Computed values

When single-layer ZrS2 stacked on polar single-layer CuGaP2Se6 (commensurate √3×√3/1×1 stack, 30° relative rotation, matching strain applied to the polar layer, its dipole moment directed away from ZrS2, which faces its copper-free side) is calculated with optB86b-vdW (remark: not checked against measurements), the out-of-plane electrostatic potential difference Δφ, vacuum above minus below is -0.457 V.

We ran rev-vdW-DF2 on single-layer SnS2 stacked on polar single-layer CuGaP2Se6 ((√3×√3)R30° on (1×1), polar layer strained to fit, with SnS2 on its Cu-bearing face and its dipole pointing toward that face) (remark: not checked against measurements) and found that its out-of-plane electrostatic potential difference Δφ, vacuum above minus below is 0.023 V.

We ran HSE06-D3(BJ) on r2SCAN+rVV10 geometries on monolayer ZrSe2 on a polar monolayer of α-In2Se3-type In2S3 (1×1 on 1×1 cells, the polar layer strained to fit, the polar layer's dipole away from ZrSe2, which lies on its sixfold side) (remark: not checked against measurements) and found that its out-of-plane electrostatic potential difference Δφ, vacuum above minus below is -1.684 V.